First-principles data

r²SCAN gives SrMgIrO₆ (space group P312) an average DOS within approximately ±0.2 eV of the Fermi level of 0.601 states/eV per atom.
r²SCAN predicts that a (010)-oriented surface of SrAg₂GaSn (space group Imm2) (thickness t = 4.5 Å) has a WF of 3.57 eV.
HSE06 predicts that a neutral cadmium antisite on the lanthanum site (Cd_La) in LaAgCdP₂ (space group P3m1) (supercell of 45 atoms) has a computed maximum bandgap in the neighbourhood of the Fermi energy of 0.763 eV and a computed energy gap between occupied and unoccupied states of 0.000 eV.
PBEsol predicts that Ba₂ThCu₂Se₅ (space group C2/m) has a harmonic mean of the directional hole effective masses of 0.490 m₀, a shear modulus (VRH average) of 26.35 GPa, a Young's modulus (Voigt–Reuss–Hill average) of 66.92 GPa, an isotropic Poisson ratio (VRH) of 0.270 and a speed of sound (longitudinal, polycrystalline) of 3.536 km s⁻¹.